DFT results

At the r²SCAN+rVV10 level, Cu2GeTe2S in Imm2 shows an elongation of the crystal's equilibrium form of 1.03, a degree of flatness of the equilibrium particle shape of 1.028, an area fraction of the dominant facet family in the Wulff shape of 28 %, a mean surface energy of the equilibrium morphology of 0.45 J/m2, a formation energy ΔE_f for a 5 nm crystallite of -0.073 eV atom⁻¹ and an equilibrium morphology sphericity of 0.91. At the DFT-r2SCAN level, HfO2 in P42/nmc shows a single-particle level of the hole polaron measured from the VBM of 2.08 eV and a hole self-trapping energy of 0.581 eV. At the a hydrogen-like model (on r²SCAN's band mass) level, a substitutional Ti impurity at the Ag site in Ag3NSeO3 in R3c (remark: a hydrogen-like estimate) shows a position of the defect's donor level below E_CBM of 0.08 eV and a deepest defect level measured from the nearest band edge of 0.08 eV. At the HSEsol level, PdAg16Ca7Te16 in C2/m shows a calculated electronic band gap of 0.6 eV.